DFT results

Compound  System  Theory  Remark  Result
a free-standing (100) film of 3 cation layers cut from polar orthorhombic (Pmn21) HfO2  indexed on a 3.4 × 5.1 × 3.8 Å cell, bare  LDA on r2SCAN+rVV10 geometries  not checked against measurements; it may have no barrier to the lower form; only metastable  surface energy γ (mean of both faces) 2.3 J m⁻²; energy with respect to the bulk monoclinic (P21/c) phase 1928.7 meV per cation; magnitude of the vacuum-level step across the film 0.00 eV
a free-standing (111) film of 4 cation layers cut from polar orthorhombic (Pca21) ZrO2  polar axis c, with 1 × (F⁻ added on the positive face and O replaced by F on the negative face) per 46 Å² cell  r2SCAN on r2SCAN+rVV10 geometries  not checked against measurements  surface energy γ (mean of both faces, relative to the crystal and free HF and H2O at 0 K) 0.8 J m⁻²; total energy referenced to the monoclinic (P21/c) bulk crystal and isolated HF and H2O at T = 0 K 328.1 meV per cation; polymorph energy of the bulk from which the slab was cut, measured from the monoclinic (P21/c) bulk 50.0 meV per cation; ΔE_rxn per surface charge pair for bare slab + HF → modified slab + H2O -3.086 eV; vacuum-level shift on going from the negatively to the positively polarised face 0.30 eV
slab model of the monoclinic Hf0.5Zr0.5O2 (111) surface (P21/c, free-standing, 5 cation layers)  Hf and Zr in alternate planes, with 4 × (O added as a peroxide) on each face per 49 Å² cell  LDA on r2SCAN+rVV10 geometries  not checked against measurements  surface energy γ (mean of both faces, relative to the crystal and free O2 at 0 K) 1.6 J m⁻²; E_form from bulk monoclinic P21/c and free molecular O2 at 0 K 495.3 meV per cation; energy of the peroxide-bearing film minus that of the bare film and the O2 consumed, per added O 0.032 eV; magnitude of the vacuum-level step across the film 0.12 eV